First-principles data

barium aluminum niobate (Ba2AlNbO6) (No. 123)
functional: MACE-MPA-0 (machine-learned potential)
lowest zone-centre optic mode frequency (negative when imaginary): 61.04 cm⁻¹

Sc2SbSe (No. 187)
functional: LDA
lowest zone-centre optic mode frequency (negative when imaginary): 139.5 cm⁻¹

Zr2N2Se (No. 194), (0001) plane strained biaxially by +1%, remaining dimensions unchanged
functional: PET-OMAD-S+D3(BJ) (machine-learned potential)
lowest zone-centre optic mode frequency (negative when imaginary): 76.10 cm⁻¹

calcium stannate (CaSnO3) (No. 148), -1% strain applied along the [11-20] axis
functional: r²SCAN
lowest zone-centre optic mode frequency (negative when imaginary): 157.8 cm⁻¹

dimanganese nitride (Mn2N) (No. 58)
functional: PBEsol
lowest zone-centre optic mode frequency (negative when imaginary): 145.5 cm⁻¹

In4GaSb5 (No. 44)
functional: r²SCAN
lowest zone-centre optic mode frequency (negative when imaginary): 37.82 cm⁻¹

In2Al4P3As3 (P3m1), -1% biaxial strain in the (0001) plane
functional: r²SCAN
lowest zone-centre optic mode frequency (negative when imaginary): 36.45 cm⁻¹

ZrPt2S3Se3 (No. 156)
functional: rVV10
lowest zone-centre optic mode frequency (negative when imaginary): 25.38 cm⁻¹

SnTiSe2Te2 (No. 10)
functional: optB88-vdW
lowest zone-centre optic mode frequency (negative when imaginary): 35.55 cm⁻¹

CdSc2SiN4 (No. 121), under 10 GPa
functional: HSE06
lowest zone-centre optic mode frequency (negative when imaginary): 152.4 cm⁻¹

copper aluminum ditelluride (CuAlTe2) (No. 122)
functional: PBEsol
lowest zone-centre optic mode frequency (negative when imaginary): 57.22 cm⁻¹
average κL at 300 K: 12.40 W m-1 K-1
lattice thermal conductivity κ⊥ (normal to c) at 300 K: 12.50 W m-1 K-1
phonon thermal conductivity along the c-axis at 300 K: 12.21 W m-1 K-1
mean κ_lat of the monoisotopic crystal at T = 300 K: 12.71 W m-1 K-1
measured: thermal conductivity 0.032 W/(cm K) (chalcopyrite)

SrRu2GeAs (No. 107), (001) biaxial strain, ε = +3%
functional: HSE06
lowest zone-centre optic mode frequency (negative when imaginary): 109.3 cm⁻¹

HgInAlTe4 (No. 82)
functional: HISS+SOC
lowest zone-centre optic mode frequency (negative when imaginary): 44.43 cm⁻¹

BaH2CdO2Cl2 (P3m1)
functional: r²SCAN
lowest zone-centre optic mode frequency (negative when imaginary): 41.89 cm⁻¹

ScZrN (No. 156)
functional: PBEsol
lowest zone-centre optic mode frequency (negative when imaginary): 191.8 cm⁻¹
phonon contribution to the basal-plane electrical resistivity at 300 K: 33.16 uOhm cm
ρph(300 K) along c: 53.64 uOhm cm
λ: 0.261
300 K electron mean free path: 5.674 nm

Ta6As5P (No. 189)
functional: r²SCAN
lowest zone-centre optic mode frequency (negative when imaginary): 114.2 cm⁻¹